{"formula": "InGaZnO4 in the amorphous state", "case": "O atom (bonded to 1 In, 1 Ga and 2 Zn; 3.31 Å from the defect) at interstitial H (charge +1; as a hydroxyl; nearest metals Ga at 2.3 Å, In at 2.6 Å, Ga at 2.6 Å, Zn at 2.7 Å and Ga at 2.9 Å)", "xc": "DFT (r2SCAN)", "remark": "not checked against measurements; a learned potential made the glass; without the cell's charged background, about 0.2 eV higher per unit of positive charge; with the core hole its sign may differ", "O 1s XPS binding energy shift (initial-state approximation) referenced to the mean of all O sites in the defect-free film [eV]": 0.38, "initial-state ΔBE(O 1s) vs. the same atom without the defect [eV]": 0.37}